First-principles data

V_As close to the interface of Al2O3 and As-terminated In0.5Ga0.5As(001) (interface 1 (Al2O3 on the upper As-terminated (001) face of In0.5Ga0.5As), 9.7 Å into In0.5Ga0.5As, bonded to 2 Ga + 2 In) was studied in r2SCAN meta-GGA (remark: one site in one model; shallow levels aren't counted), where its thermodynamically stable charge state for all Fermi levels in the In0.5Ga0.5As gap equals 1 e.